First-principles data

Compound  Symmetry  Theory  Average volume per atom [Å3/atom]
CsKIn2O2  Cm  r²SCAN  25.9